{"formula": "tetragonal PbSiN2", "sg": "I-42d", "xc": "LAK", "formation energy [eV/atom]": -0.43}
{"formula": "monoclinic ordered Al0.25In0.75Br3", "sg": "C2", "xc": "HSE06+D3", "computed smallest direct gap [eV]": 4.034}
{"formula": "Lu8O8H7F", "sg": "R3m", "xc": "PBEsol", "hole mass (harmonic mean over directions) [m_e]": 1.093}
{"formula": "tetragonal HfWAg", "sg": "P4/nmm", "case": "on the lattice of HfTaAg", "xc": "HSE06", "density of states within about 0.2 eV of the Fermi level [states/eV per atom]": 0.348}
{"formula": "Ni5CuSb2", "sg": "R3m", "case": "R3m order with 25% unlike pairs", "xc": "MACE-MPA-0 (machine-learned potential)", "volume [Å³/atom]": 13.9}
{"formula": "AuCu3-type USn3", "xc": "HSE06", "remark": "not the ground state; doubtful", "spin polarisation near the Fermi level [%]": 20.80, "largest spin moment on one atom [μB]": 2.604}
{"formula": "hexagonal NaGaAsH", "sg": "P63mc", "case": "on the lattice of NaGaPH", "xc": "HSE06", "computed smallest direct gap [eV]": 2.770, "median energy of the optical transitions [eV]": 5.331}
{"formula": "orthorhombic ordered PbSe0.5S1.5", "sg": "Pma2", "xc": "PBEsol", "volume [Å³/atom]": 23.7}
{"formula": "YCoIn5", "sg": "P4/mmm", "case": "+0.8% uniaxial strain along [001]", "xc": "SCAN", "computed band gap [eV]": 0.00}
{"formula": "monoclinic Ga2S3", "case": "+3.38% shear strain between [001] and [010]", "xc": "r2SCAN", "energy relative to the unstrained cell [meV/atom]": 2.227, "shear stress [GPa]": 0.961}
{"formula": "tetragonal ordered InAs0.25Sb0.75", "sg": "I-42m", "case": "on the lattice of Ga4AsSb3", "xc": "GW (G0W0@HSE06)", "computed smallest direct gap [eV]": 1.321}
{"formula": "rhombohedral LiBi2NbO6", "sg": "R3", "case": "R3 order with 71% unlike pairs", "xc": "HSE06", "remark": "doubtful: a label or description may not fit the structure that was computed", "median energy of the optical transitions [eV]": 7.168}
{"formula": "monoclinic AuCl3", "sg": "P21/c", "case": "at 1.5 GPa", "xc": "HSE06+D3", "computed band gap [eV]": 2.45}
{"formula": "rhombohedral AcCuF6", "sg": "R-3m", "xc": "r2SCANh", "remark": "not the ground state", "largest spin moment on one atom [μB]": 1.214}
{"formula": "tetragonal Fe5BPb2", "sg": "I4/mcm", "xc": "r2SCAN", "density of states within about 0.4 eV of the Fermi level [states/eV per atom]": 0.622, "spin polarisation near the Fermi level [%]": -50.42, "largest spin moment on one atom [μB]": 2.746}
{"formula": "trigonal Ta2HfS2Se4", "sg": "P3m1", "case": "at 2 GPa", "xc": "r2SCAN+D3(BJ)", "change in volume [%]": -4.497}
{"formula": "tetragonal Pt5CuP", "sg": "P4/mmm", "case": "+1.2% uniaxial strain along [100]", "xc": "LDA", "volume [Å³/atom]": 14.5}
{"formula": "tetragonal Mn2SiSe4", "sg": "I-42m", "xc": "r2SCAN", "remark": "doubtful: it relaxed to a cell whose proportions differ from the given one's by over 8%", "mean electron effective mass [m_e]": 1.06}
{"formula": "SnGePb4", "sg": "Cm", "case": "-3% uniaxial strain along [010], other dimensions held", "xc": "r2SCAN", "density of states within about 0.2 eV of the Fermi level [states/eV per atom]": 0.191, "energy relative to the unstrained cell [meV/atom]": 6.264, "uniaxial stress, positive in tension [GPa]": -1.716}
{"formula": "monoclinic ordered Rh5Sn0.5Ge2.5", "sg": "Pm", "case": "-3% biaxial strain in the (001) plane", "xc": "PBEsol", "computed band gap [eV]": 0.00}
{"formula": "rhombohedral Zr12AlGaO2", "sg": "R-3", "case": "+0.5% biaxial strain in the (0001) plane", "xc": "PBEsol", "density of states within about 0.4 eV of the Fermi level [states/eV per atom]": 0.914, "energy relative to the unstrained cell [meV/atom]": 0.490, "mean in-plane stress, positive in tension [GPa]": 0.959}
{"formula": "tetragonal MnPt6In", "sg": "P4/mmm", "xc": "SevenNet-0 (machine-learned potential)", "bulk modulus [GPa]": 201}
{"formula": "tetragonal Ti3Mo2Ru5", "sg": "P4/mmm", "xc": "PBEsol", "computed band gap [eV]": 0.00}
{"formula": "Nb3Ir", "sg": "Pm-3n", "case": "-1.2% biaxial strain in the (111) plane", "xc": "LDA", "density of states within about 0.2 eV of the Fermi level [states/eV per atom]": 0.695}